crystal	system	theory	remark	spring constant for stretching between iridium and the closest carbon atom [eV/Å²]	k_stretch(Ir–C) for the 2nd–4th closest C atoms to Ir [eV/Å²]
cubic diamond (C)	substitutional Ir, charge -1	HSE06 hybrid DFT	from a small supercell, whose images affect the defect strongly; the force constants are rough	38.7	33.5